Simulation summary

Q: What does DFT-HSE06 give for TiGa(001) surface [#141] (14.4 Å thick)?
A: The average DOS within approximately ±0.2 eV of the Fermi level is 0.383 states/eV per atom.

Task: estimate the DFT-r2SCAN result for Hf2MnIr [#123] (remark: doubtful).
Answer: average DOS within approximately ±0.2 eV of the Fermi level 0.184 states/eV per atom and average Fermi velocity 3.108 10⁵ m/s

Task: estimate the DFT-HSE06 result for Ti2TaGe2(100) surface [#127] (10.2 Å thick).
Answer: average DOS within approximately ±0.2 eV of the Fermi level 0.553 states/eV per atom

Task: estimate the HISS result for the (001) surface of WHg2TlF6 [Immm] (9.7 Å film).
Answer: average DOS within approximately ±0.2 eV of the Fermi level 0.551 states/eV per atom

Q: What does BLYP give for RuRhNi2(100) surface [#119] (5.4 Å thick)?
A: The average DOS within approximately ±0.2 eV of the Fermi level is 1.718 states/eV per atom.

Q: What does DFT-r2SCAN give for BaRh2GeP [#107]?
A: The average DOS within approximately ±0.2 eV of the Fermi level is 0.381 states/eV per atom.

Task: estimate the HISS result for a (11-20) film of IrCu3Al6 (about 8 Å thick, with Co for the outermost Al).
Answer: average DOS within approximately ±0.2 eV of the Fermi level 0.264 states/eV per atom, spin polarization ratio near the Fermi energy 1.18 % and maximum site-projected spin moment 2.052 μ_B

Task: estimate the DFT-r2SCAN result for ordered TiIn0.8Ga0.2(110) surface [#123] (6.2 Å thick).
Answer: average DOS within approximately ±0.2 eV of the Fermi level 1.265 states/eV per atom

Q: What does DFT (LDA) give for ScTi2N2(010) surface [#71] (4.1 Å thick)?
A: The average DOS within approximately ±0.2 eV of the Fermi level is 0.726 states/eV per atom.

Q: What does optB88-vdW give for the (010) surface of CoNi5 [Cmmm] (10.4 Å film)?
A: The average DOS within approximately ±0.2 eV of the Fermi level is 1.393 states/eV per atom, the spin polarization ratio near the Fermi energy is -80.02 % and the maximum site-projected spin moment is 1.663 μ_B.

Q: What does r²SCAN+SOC give for Hf6PtSe2(10-10) surface [#189] (19.2 Å thick)?
A: The average DOS within approximately ±0.2 eV of the Fermi level is 0.638 states/eV per atom.

Q: What does vdW-DF-cx give for Zr2AlC [R-3m]?
A: The average DOS within approximately ±0.2 eV of the Fermi level is 0.359 states/eV per atom and the average Fermi velocity is 4.520 10⁵ m/s.